Computed values

Formula	Space group	Functional	Remark	Result
VCoPd3Ni3	P-4m2	vdW-DF-cx	doubtful	near-Fermi-level density of states (DOS, window half-width ≈ 0.4 eV) 1.282 states/eV per atom; spin polarization near EF -60.93 %; largest on-site spin moment 1.868 μB
CsRbAg4I6	Amm2	DFT (PBEsol)	-	avg. distance from Rb to its 8 NNs 3.808 Å